We ran HSE06 on r²SCAN geometries on an O atom (bonded to 1 In, 1 Ga and 2 Zn; 3.81 Å from the defect) at interstitial H (charge -1; as a hydroxyl; nearest metals Zn at 2.6 Å, Zn at 2.7 Å, Zn at 2.8 Å, In at 2.9 Å and In at 3.3 Å) in a-InGaZnO$_{4}$ cooled at a rate of 270 × 10¹² K/s (remark: such values missed their lab check; a learned potential made the glass; metals trap two of the electrons, and in HSE06 such forms are almost never as stable as charge +1; includes a lasting rearrangement of the glass) and found that its ¹⁷O QCC (C_Q) is -2.89 MHz.